Simulation summary

Ir3Si2 in P-3m1 | GGA-PBEsol | product of resistivity and electron mean free path in the ab plane 11.95 10⁻¹⁶ Ω m² | ρλ along the c-axis 15.45 10⁻¹⁶ Ω m² | polycrystalline Poisson's ratio ν (Hill average) 0.315 | longitudinal sound velocity vl (polycrystalline) 5.278 km/s | shear sound speed (polycrystalline) 2.743 km/s | Debye temperature ΘD from the average sound velocity 379.1 K
CrNbHfN3 in Imm2 | GGA-PBEsol | total magnetic moment per atom 0.32 Bohr magnetons per atom
Ni2AlSi in Fm-3m | r2SCAN+rVV10 | formation energy per atom -0.55 eV/atom
beta-SeO2 in Pmc21, (001)-plane biaxial strain: -0.8% | PET-OMat-S+D3(BJ) (machine-learned potential) (remark: without LO-TO splitting) | ω_max(Γ) 884 cm^-1